Calculated properties

According to rev-vdW-DF2, cyclo[CH2CH2CH2CH2CHCH] adsorbed on Si-terminated tetragonal MoSi2(112) (remark: this method missed its lab check on binding energies) has a ΔG_ads (harmonic approximation, 200 °C, 10 Pa) of 0.11 eV, a ΔG_ads (harmonic approximation, 300 °C, 10 Pa) of 0.39 eV and a ΔG_ads (harmonic approximation, 400 °C, 10 Pa) of 0.66 eV. At the rev-vdW-DF2 level, c-CH2CH2CH2CH2CH2 on CoAl(110) with mixed Al/Co termination (remark: this method missed its lab check on binding energies) shows a ΔG_ads (harmonic approximation, 200 °C, 10 Pa) of 0.64 eV, a ΔG_ads (harmonic approximation, 300 °C, 10 Pa) of 0.89 eV and a ΔG_ads (harmonic approximation, 400 °C, 10 Pa) of 1.13 eV.